| compound | symmetry | functional | mean ε2 over 800–2500 nm (interband only, no Drude term) |
|---|---|---|---|
| BIn2Ir4Mg2 | I4/mmm, #139 | r2SCAN | 15 |
| Hg7K2 | P-3m1, #164 | r2SCAN | 21 |
| Zr2SiAsTe2 | P-4m2 | r2SCAN+rVV10 | 6.2 |
| ZrRhP | P21/m | r2SCAN | 21 |
| Au3Cu12Ga | P4/mmm, #123 | r2SCAN | 22 |
| V3CrFe2 | P4/mmm | r2SCAN | 33 |
| Al5RhY | P4/mmm, #123 | r2SCAN | 20 |
| CaRhSb2 | R3m, #160 | r2SCAN+rVV10 | 18 |
| GeInPd6 | P4/mmm, #123 | r2SCAN | 35 |
| HfMgPd | P4/nmm, #129 | r2SCAN | 22 |
| AgAuHf4 | P4/mmm, #123 | r2SCAN | 32 |
| Ag2La2Sn3 | Cmcm, #63 | r2SCAN | 24 |